Relaxed structures from a DFT study of a free-standing 1.06 nm diameter [100] nanowire of Nb (Im-3m); 16 atoms per repeat

They can include metastable forms, forms that only their symmetry keeps from distorting, and reference structures, such as a clean host or a free molecule. Many lattices were held, and may come from another functional.

A wire (16 Nb atoms, spin-polarized), relaxed in r2SCAN:
16
Lattice="3.3199 0 0 0 21 0 0 -10.5 18.1865" pbc="T F F"
Nb 1.66 4.049 5.66
Nb 0 6.451 5.66
Nb 0 1.954 5.797
Nb 1.66 8.546 5.797
Nb 1.66 1.818 7.892
Nb 0 4.103 7.946
Nb 1.66 6.397 7.946
Nb 0 8.682 7.892
Nb 1.66 4.103 10.24
Nb 0 6.397 10.24
Nb 0 1.818 10.295
Nb 1.66 8.682 10.295
Nb 1.66 1.954 12.39
Nb 0 8.546 12.39
Nb 0 4.049 12.526
Nb 1.66 6.451 12.526
